Computed values

| compound | space group | method | average bond length from Ru to its 9 closest atoms [Å] |
|---|---|---|---|
| La₂RuAg | P2₁/m | r2SCAN | 3.026 |